First-principles data

monoclinic AuO2Sb (space group C2/m, monoclinic) by PBEsol -> density ρ 8.640 g/cm^3, ⟨d_NN⟩ 2.026 angstrom, lattice constant a 11.99 angstrom, unit-cell edge length b 3.337 angstrom, lattice parameter c 6.803 angstrom, angle β between the conventional lattice vectors a and c 97.78 deg
orthorhombic Mg4SSe2Te (space group Aem2, orthorhombic) by HSE06 -> density ρ 3.197 g/cm^3, ⟨d_NN⟩ 2.538 angstrom, lattice constant a 8.512 angstrom, unit-cell edge length b 8.492 angstrom, lattice parameter c 11.92 angstrom
monoclinic C16H24F4CuN2 (space group C2, monoclinic) by HSE06+D3 -> density ρ 1.548 g/cm^3, ⟨d_NN⟩ 1.157 angstrom, lattice constant a 9.724 angstrom, unit-cell edge length b 6.355 angstrom, lattice parameter c 13.36 angstrom, angle β between the conventional lattice vectors a and c 94.14 deg
pyrite-type N2Si, uniaxial strain ∥ [001]: -2.4% by HSE06 -> density ρ 4.389 g/cm^3, ⟨d_NN⟩ 1.580 angstrom, minimum first-shell coordination distance d_min of N 1.449 angstrom, longest N–X distance (X = first-shell neighbor) 1.449 angstrom, mean transverse strain ε_trans 0.387 %